First-principles data

low-density a-InGaZnO4 (ρ = 5.24 g/cm³), O atom (bonded to 1 In, 1 Ga and 1 Zn; 3.20 Å from the defect) at an O vacancy (charge 0; the missing O was bonded to 1 Ga and 2 Zn; nearest metals Zn at 1.4 Å, Zn at 1.6 Å, Ga at 1.6 Å, Zn at 3.5 Å and Ga at 3.6 Å) | LAK on r2SCAN geometries (remark: such values missed their lab check; a learned potential made the glass) | C_Q(¹⁷O): 4.84 MHz